{"compound": "Ga7P3As3Sb", "space_group": "Imm2", "method": "HSE", "computed widest gap near the Fermi level [eV]": 1.302, "computed gap between filled and empty levels [eV]": 1.302}
{"compound": "HgPF6Br", "system": "sheet", "method": "r²SCAN", "computed widest gap near the Fermi level [eV]": 3.038, "computed gap between filled and empty levels [eV]": 2.920}
{"compound": "wurtzite ZnO", "space_group": "P63mc", "system": "Te substituting for O, 1 in 24", "method": "PBEsol0", "computed widest gap near the Fermi level [eV]": 2.388, "computed gap between filled and empty levels [eV]": 2.388, "observed": "undoped ZnO (wurtzite, P63mc): band gap 3.2 eV"}
{"compound": "Mn2Cl2BrI", "space_group": "Cm", "system": "neutral iodine-site vacancy, calculated in a cell of 24 atoms", "method": "DD-RSH-CAM", "remark": "doubtful: the cell, or its vacuum, may be too small for this result", "computed widest gap near the Fermi level [eV]": 2.986, "computed gap between filled and empty levels [eV]": 1.253}
{"compound": "NaCaLaF6", "space_group": "P3", "system": "neutral F vacancy (next to 1 Ca, 8 F, 2 La and 1 Na), 27-atom cell", "method": "HISS", "computed widest gap near the Fermi level [eV]": 7.247, "computed gap between filled and empty levels [eV]": 1.950, "net spin moment of the cell [μB]": 1, "largest spin moment on one atom [μB]": 0.064}
{"compound": "ScMnF5", "space_group": "C2/c", "system": "In substituting for Mn, 1 in 4", "method": "HSE", "computed widest gap near the Fermi level [eV]": 2.397, "computed gap between filled and empty levels [eV]": 1.763, "net spin moment of the cell [μB]": 16, "largest spin moment on one atom [μB]": 4.395}
{"compound": "MnZnF4", "space_group": "Pnc2", "system": "neutral Mn interstitial, 24-atom cell", "method": "r2SCAN0", "remark": "not the ground state", "computed widest gap near the Fermi level [eV]": 4.920, "computed gap between filled and empty levels [eV]": 4.920, "net spin moment of the cell [μB]": 25, "largest spin moment on one atom [μB]": 4.470}
{"compound": "InGa2Al2N5", "space_group": "I4mm", "system": "neutral indium-site vacancy, calculated in a cell of 50 atoms", "method": "DFT-LDA", "computed widest gap near the Fermi level [eV]": 0.614, "computed gap between filled and empty levels [eV]": 0.000}